Calculated properties

Crystal, Symmetry, Method, Formation enthalpy [eV per atom]
K2PdS2, "Cmc2_1, No. 36", DFT (r2SCAN), -1.07